geminal-silanol-terminated α-quartz SiO2(0001) (9.7 OH nm⁻²), etch step (*O)SiF3 + COF2(g) → *OCOF + SiF4(g) (COF2 breaking the last Si-O back bond; once the site has reacted with 1 HF), 1.44 nm² supercell | RPBE//r2SCAN+rVV10 (remark: not checked against measurements; includes a rearrangement after desorption) | desorption energy E_des of the volatile product: -1.22 eV